[PBEsol + Landauer transport] F solute at the Σ9 (114)[1-10] STGB in bcc Mo, interstitial, 1.19 solute atoms/nm² (remark: the same calculation in r2SCAN missed its lab check on pure metals' clean boundaries): ΔRA relative to the clean boundary = 0.054 fΩ m², area-normalized resistance = 0.895 fΩ m², R̄ = 53.2 %, area-normalised Landauer conductance, G/A = 0.5942 ×10¹⁵ S/m²
[LAK + Landauer transport] Cl at the Σ11 [1-10] symmetric tilt grain boundary with (332) boundary plane in fcc Cu, on Cu sites, solute coverage 3.34 atoms/nm² (remark: the same calculation in r2SCAN missed its lab check on pure metals' clean boundaries; the solute changed the boundary's structure; may not be converged): ΔRA relative to the clean boundary = 0.345 fΩ m², area-normalized resistance = 0.532 fΩ m², R̄ = 37.3 %, area-normalised Landauer conductance, G/A = 0.7024 ×10¹⁵ S/m²
[PBEsol + Landauer transport] P substituting for Si at the Σ5 (310)[001] symmetric tilt grain boundary in fluorite CoSi2, segregant areal density 1.12 nm^-2 (remark: the same calculation in r2SCAN missed its lab check on pure metals' clean boundaries; a lower structure may exist; may not be converged): ΔRA relative to the clean boundary = 0.080 fΩ m², area-normalized resistance = 2.31 fΩ m², R̄ = 65.1 %, area-normalised Landauer conductance, G/A = 0.2819 ×10¹⁵ S/m²
[r2SCAN + Landauer transport] Σ3 (111)[1-10] symmetric tilt grain boundary of CsCl-structured NiAl with substitutional Cu on Ni sites, segregant areal density 1.76 nm^-2 (remark: this method missed its lab check on pure metals' clean boundaries; may not be converged): ΔRA relative to the clean boundary = 0.013 fΩ m², area-normalized resistance = 0.712 fΩ m², R̄ = 43.5 %, area-normalised Landauer conductance, G/A = 0.6107 ×10¹⁵ S/m²
[PBEsol + Landauer transport] hydrogen incorporated interstitially at the boundary between (101) twins in the C54 phase of TiSi2, 2.49 solutes/nm², a < b < c setting (remark: the same calculation in r2SCAN missed its lab check on pure metals' clean boundaries; the solute hardly binds there; the solute's site lies off the boundary plane; may not be converged): ΔRA relative to the clean boundary = 0.219 fΩ m², area-normalized resistance = 1.19 fΩ m², R̄ = 43.3 %, area-normalised Landauer conductance, G/A = 0.3646 ×10¹⁵ S/m²
[PBEsol + Landauer transport] S at the asymmetric 35.4° grain boundary (1 -4 1)/(-11 -4 5) (Σ27) in L12 Al3Sc, energetically lowest configuration sampled, 1.88 solute atoms per square nanometre (remark: the same calculation in r2SCAN missed its lab check on pure metals' clean boundaries; the solute changed the boundary's structure; a lower structure may exist): ΔRA relative to the clean boundary = 0.21 fΩ m², area-normalized resistance = 1.95 fΩ m², 1 − T̄ for electrons incident from the (1 -4 1) grain (T̄ = mean transmission probability) = 53.3 %, 1 − T̄ for electrons incident from the (-11 -4 5) grain (T̄ = mean transmission probability) = 52.3 %, area-normalised Landauer conductance, G/A = 0.2706 ×10¹⁵ S/m²
[r2SCAN + Landauer transport] Al at the Σ11 [1-10] symmetric tilt grain boundary with (113) boundary plane in fcc Rh, on Rh sites, solute coverage 1.19 atoms/nm² (remark: this method missed its lab check on pure metals' clean boundaries; may not be converged): ΔRA relative to the clean boundary = 0.051 fΩ m², area-normalized resistance = 0.245 fΩ m², R̄ = 36.6 %, area-normalised Landauer conductance, G/A = 1.496 ×10¹⁵ S/m²
[r2SCAN + Landauer transport] P at a (11-24)[1-100] STGB in hcp Ru, interstitial, 1.55 solute atoms/nm² (remark: this method missed its lab check on pure metals' clean boundaries; may not be converged): ΔRA relative to the clean boundary = -0.071 fΩ m², area-normalized resistance = 0.672 fΩ m², R̄ = 54.2 %, area-normalised Landauer conductance, G/A = 0.8071 ×10¹⁵ S/m²